Calculated properties

At the Boltzmann equation in the hybrid HSE06 level, Li$_2$BeGeS$_4$ (I$\bar{4}$) (temperature: 300, grain: 20) shows a HSE06-BTE ⟨κ$_l$⟩ at room temperature of 14.11 W/(m·K), a smallest eigenvalue of κ$_{lat}$ (HSE06, phonon BTE, T = 300 K) of 12.89 W/(m·K), an anisotropy factor κ$_{lat}$(max)/κ$_{lat}$(min) at room temperature from the BTE with the HSE06 hybrid functional of 1.28, a HSE06-BTE average phonon linewidth normalized by frequency at room temperature of 0.90 %, a coherence (tunnelling) conductivity normalised to total κ$_L$ at room temperature (HSE06 + BTE) of 1.00 % and an isotropically averaged κ$_{ph}$ for 20 nm grains at room temperature at the HSE06 level of 3.5 W/(m·K).

At the Boltzmann equation in the hybrid HSE06 level, ZrSnO$_4$ (Cmmm) (temperature: 300) shows a HSE06-BTE ⟨κ$_l$⟩ at room temperature of 30.16 W/(m·K), a smallest eigenvalue of κ$_{lat}$ (HSE06, phonon BTE, T = 300 K) of 24.22 W/(m·K), an anisotropy factor κ$_{lat}$(max)/κ$_{lat}$(min) at room temperature from the BTE with the HSE06 hybrid functional of 1.68, a HSE06-BTE average phonon linewidth normalized by frequency at room temperature of 1.27 % and a coherence (tunnelling) conductivity normalised to total κ$_L$ at room temperature (HSE06 + BTE) of 1.00 %.

At the Boltzmann equation in the hybrid HSE06 level, gallium antimonide (GaSb) (temperature: 300) shows a HSE06-BTE ⟨κ$_l$⟩ at room temperature of 39.16 W/(m·K), a smallest eigenvalue of κ$_{lat}$ (HSE06, phonon BTE, T = 300 K) of 39.16 W/(m·K), an anisotropy factor κ$_{lat}$(max)/κ$_{lat}$(min) at room temperature from the BTE with the HSE06 hybrid functional of 1.00, a HSE06-BTE average phonon linewidth normalized by frequency at room temperature of 0.46 % and a coherence (tunnelling) conductivity normalised to total κ$_L$ at room temperature (HSE06 + BTE) of 0.40 %. Measurements on it find a thermal conductivity of 33 W/(m K) (zincblende, 298 K).

According to Boltzmann equation in the hybrid HSE06, BaWO4 (P21/c) (temperature: 300) has a HSE06-BTE ⟨κ$_l$⟩ at room temperature of 1.04 W/(m·K), a smallest eigenvalue of κ$_{lat}$ (HSE06, phonon BTE, T = 300 K) of 0.68 W/(m·K), an anisotropy factor κ$_{lat}$(max)/κ$_{lat}$(min) at room temperature from the BTE with the HSE06 hybrid functional of 1.83, a HSE06-BTE average phonon linewidth normalized by frequency at room temperature of 3.23 % and a coherence (tunnelling) conductivity normalised to total κ$_L$ at room temperature (HSE06 + BTE) of 35.60 %. In the lab, BaWO4 (tetragonal, I41/a) shows a thermal conductivity of 3 W/(m K).

At the Boltzmann equation in the hybrid HSE06 level, Mg2Be4CO4 (I4/mmm) (temperature: 300) shows a HSE06-BTE ⟨κ$_l$⟩ at room temperature of 28.39 W/(m·K), a HSE06-BTE average phonon linewidth normalized by frequency at room temperature of 1.26 % and a coherence (tunnelling) conductivity normalised to total κ$_L$ at room temperature (HSE06 + BTE) of 2.36 %.

At the Boltzmann equation in the hybrid HSE06 level, SrSnIr$_2$O$_6$ (C2/m) (temperature: 300) shows a HSE06-BTE ⟨κ$_l$⟩ at room temperature of 12.21 W/(m·K), a κ$_L$ along the lowest-κ$_L$ direction (HSE06, 300 K) of 2.82 W/(m·K), a κ$_{lat}$ anisotropy (most conductive over least conductive direction) at room temperature in HSE06 of 6.4, a HSE06 average phonon linewidth-to-frequency ratio at room temperature of 0.9 % and a coherence (tunnelling) conductivity normalised to total κ$_L$ at room temperature (HSE06 + BTE) of 2.33 %.

According to Boltzmann equation in the hybrid HSE06, Na$_2$InHf$_2$O$_2$N$_3$ (R$\bar{3}$m) (temperature: 300) has a HSE06-BTE ⟨κ$_l$⟩ at room temperature of 11.84 W/(m·K), a κ$_L$ along the lowest-κ$_L$ direction (HSE06, 300 K) of 2.75 W/(m·K), a κ$_{lat}$ anisotropy (most conductive over least conductive direction) at room temperature in HSE06 of 6, a HSE06 average phonon linewidth-to-frequency ratio at room temperature of 1.8 % and a coherence (tunnelling) conductivity normalised to total κ$_L$ at room temperature (HSE06 + BTE) of 2.22 %.

According to Boltzmann equation in the hybrid HSE06, ZnBeS$_2$ (I$\bar{4}$2d) (temperature: 300) has a HSE06-BTE ⟨κ$_l$⟩ at room temperature of 21.19 W/(m·K), a smallest eigenvalue of κ$_{lat}$ (HSE06, phonon BTE, T = 300 K) of 20.92 W/(m·K), an anisotropy factor κ$_{lat}$(max)/κ$_{lat}$(min) at room temperature from the BTE with the HSE06 hybrid functional of 1.02, a HSE06-BTE average phonon linewidth normalized by frequency at room temperature of 0.60 % and a coherence (tunnelling) conductivity normalised to total κ$_L$ at room temperature (HSE06 + BTE) of 1.00 %.